DFT results

## CsRbAuP in Ama2, (010) surface, 11.4 Å film
HLE16 results
work function φ: 2.08 eV

## WTiO4, (110) film, about 7 Å thick ({100} on the underlying tetragonal axes)
optPBE-vdW results
work function φ: 4.99 eV

## Y3Pd in Pnma, (100)-oriented surface, 7.0 Å thick
DFT-PBEsol results
work function φ: 3.06 eV

## InBi2Se4 in R-3m, sheet, 1 monolayer
rVV10 results
work function φ: 5.15 eV

## LaPd4Sn6 in I-42m, (001)-oriented surface, 15.0 Å thick
BEEF-vdW results
work function φ: 4.42 eV

## orthorhombic CaVO3 in Pnma, (100)-oriented surface, 10.6 Å thick
DFT-r2SCAN results
work function φ: 4.07 eV

## NbW3Mo6 in P21/m, (010)-oriented surface, 8.9 Å thick
DFT-PBEsol results
work function φ: 4.71 eV

## RhPd4 in R-3m, (10-11)-oriented surface, 9.4 Å thick
DFT-r2SCAN results
work function φ: 4.92 eV

## Cs4CaF5 in I4/m, (001)-oriented surface, 9.0 Å thick
r2SCAN+SOC results
work function φ: 1.80 eV

## WMo2Co2 in I4mm, (110)-oriented surface, 10.9 Å thick
DFT-HSE06 results
work function φ: 4.95 eV

## Ag2Cu3Al8 in Cmmm, (110)-oriented surface, 13.7 Å thick
DFT-PBEsol results
work function φ: 4.29 eV

## karelianite (vanadium sesquioxide), (10-11)-oriented surface, 4.0 Å thick
DFT-PBEsol results
remark: doubtful
work function φ: 4.26 eV
experimental value: V2O3 (R-3c): work function 4.9 eV (photoemission spectroscopy)

## ordered Hf0.6Zr0.4C in I4/mmm, (110)-oriented surface, 6.9 Å thick
r2SCAN+SOC results
work function φ: 3.76 eV

## Ra2PdO3 in Immm, (010)-oriented surface, 8.2 Å thick
DFT (LDA) results
work function φ: 3.04 eV

## CaAg2GaS4 in I-42m, (100) surface, 16.9 Å film
HISS results
work function φ: 7.02 eV

## NbNiGe in Pnma, (010)-oriented surface, 7.5 Å thick
DFT-r2SCAN results
work function φ: 4.58 eV

## TaSn2 in P6422, (0001) surface, 14.8 Å film
r2SCAN+SOC results
work function φ: 4.30 eV

## WCo2Ni in I4/mmm, (100) surface, 9.0 Å film
TM results
work function φ: 4.89 eV

## Pt2Ag in P-3m1, (10-11) surface, 13.6 Å film
HISS results
work function φ: 5.18 eV

## AgSn5Sb4 in I4/mmm, (100)-oriented surface, 12.0 Å thick
DFT-PBEsol results
work function φ: 4.49 eV

## Sc3TaNb2C6 in C2/m, (010)-oriented surface, 9.5 Å thick
rev-vdW-DF2 results
work function φ: 3.76 eV

## NaCdAs in Pnma, (001) surface, 16.0 Å film
DFT-PBEsol results
work function φ: 3.30 eV

## CrAs2 (chromium diarsenide) in Cmc21, (010)-oriented surface, 5.7 Å thick
DFT-r2SCAN results
remark: doubtful: the cells may be in different spin or electronic states, so their differences needn't come from the stated change
work function φ: 5.07 eV

## Sc2MnRh3 in P-3m1, (10-10)-oriented surface, 11.5 Å thick
AM05 results
work function φ: 3.09 eV